First-principles data

PBEsol gives a phosphorus atom occupying a tellurium lattice site (site 2 of 3) in Cd$_{5}$ZnSe$_{3}$Te$_{3}$ (space group P3m1, no. 156) (1/9 substitution) a substitutional energy of 1.4 eV.
PET-OMat-S (machine-learned potential) predicts that a germanium atom occupying a gallium lattice site in CaScGa (space group P4/nmm, no. 129) (1/8 substitution) has a substitutional energy of -0.8 eV.
r²SCAN predicts that a lithium atom occupying a magnesium lattice site in Mg$_{2}$Pt$_{9}$Ag (space group P4/mmm, no. 123) (1/4 substitution) has a substitutional energy of 0.8 eV.
r²SCAN predicts that an aluminum atom occupying a gallium lattice site in hexagonal PuGa$_{3}$ (1/18 substitution) (remark: not the ground state; doubtful: it includes the strain energy of another functional's geometry) has a substitutional energy of -0.3 eV.
HSE06 predicts that a zinc atom occupying a silicon lattice site (next to 1 Ir, 1 Si and 7 Y) in Y$_{2}$IrSi$_{2}$ (space group C2/m, no. 12) (1/12 substitution) (remark: doubtful: it includes the strain energy of another functional's geometry) has a substitutional energy of 1.1 eV.
PBEsol predicts that a silicon atom occupying a copper lattice site in AuCu I (1/16 substitution) has a substitutional energy of 0.2 eV.
PET-OMat-S (machine-learned potential) gives an iodine atom occupying a tellurium lattice site (site 3 of 3) in Cu$_{2}$SiTe$_{3}$ (space group Cc, no. 9) (1/18 substitution) a substitutional energy of 0.6 eV.
HSE06 predicts that a copper atom occupying a zinc lattice site in Pt$_{2}$ZnGa$_{2}$ (space group P$\bar{3}$m1, no. 164) (1/6 substitution) has a substitutional energy of 0.8 eV.
LDA gives S substituting for Sb in InSb (space group P3m1) (1 in 18) (remark: doubtful: it includes the strain energy of another functional's geometry) a substitutional energy of -0.4 eV.
r2SCAN+SOC predicts that a silver atom occupying a palladium lattice site (next to 4 Al and 8 Pd) in TaPd$_{6}$Al (space group P4/mmm, no. 123) (1/24 substitution) has a substitutional energy of 0.9 eV.
PBEsol predicts that Ca substituting for Ba in Ba2Au3AgGa4 (space group C222) (1 in 6) has a substitutional energy of 0.1 eV.
LDA predicts that a calcium atom occupying a cadmium lattice site in greenockite (CdS) (1/18 substitution) (remark: doubtful: it includes the strain energy of another functional's geometry) has a substitutional energy of -2.6 eV.